Lu2CCl2 (R-3m) | N12-SX | computed smallest direct gap: 1.624 eV
Cu2PbSe4Zn (#82), pressure: 6 GPa | PBEsol (remark: without LO-TO splitting) | top optical phonon: 248 cm⁻¹
Al2N3Sc (#187), uniaxial strain ε = -1.5% along [1-100] | PBEsol | lowest optical phonon at the zone centre (negative if imaginary): 154.8 cm⁻¹
MoNiTi2 (#65) | BLYP | density of states within about 0.4 eV of the Fermi level: 0.930 states/eV per atom
OsSb4 (#20) | PBEsol | transverse speed of sound in a polycrystal: 2.425 km/s | elastic Debye temperature: 273.8 K
MgAu2SnSSe3 (Cm) | BEEF-vdW (remark: doubtful: the gap is so narrow that the bands may be inverted) | mean electron mass: 0.23 electron masses
GaBr (C2/m) | rVV10 | density: 3.862 g/cm³ | mean distance to the nearest neighbour: 2.560 Å | lattice constant a: 9.034 Å | lattice constant b: 4.710 Å | lattice constant c: 6.637 Å | β of the conventional cell: 114.3 °
P4SeTa4Te3 (#5) | PET-MAD-S 1.6 (machine-learned potential) | energy of formation: -0.6 eV per atom
As2Ga4InSb3 (#44), ε_biax = +1% in the (001) plane | r2SCAN | energy relative to the unstrained cell: 1.546 meV/atom | mean in-plane stress, positive in tension: 0.891 GPa
Ga2N3Sc (#36) | HSE06 | computed band gap: 3.6 eV
AlAu2Ti (#194) | r2SCAN | density of states within about 0.2 eV of the Fermi level: 0.637 states/eV per atom
HfN2Ta (#164) | r2SCAN | volume: 11 Å³ per atom